Pb<sub>3</sub>PO<sub>4</sub>F<sub>3</sub> (P1) by DFT (PBEsol) -> frequency of the lowest Γ-point optical mode (negative values denote imaginary frequencies) 41.96 cm-1, mean electronic dielectric constant ε<sub>∞</sub> 3.294, n<sub>∞</sub> (orientational average) 1.815
Zr<sub>3</sub>Sn (Cmcm) by HSE06 hybrid DFT -> frequency of the lowest Γ-point optical mode (negative values denote imaginary frequencies) 94.86 cm-1
Ba4SSe3 (Cmmm), -2.4% biaxial strain in the (100) plane by DFT (PBEsol) -> frequency of the lowest Γ-point optical mode (negative values denote imaginary frequencies) 47.27 cm-1, mean electronic dielectric constant ε<sub>∞</sub> 5.488, n<sub>∞</sub> (orientational average) 2.343
Ga4NP2As (Cm), +2.4% biaxial strain in the (001) plane, other dimensions held by DFT (PBEsol) -> frequency of the lowest Γ-point optical mode (negative values denote imaginary frequencies) 75.16 cm-1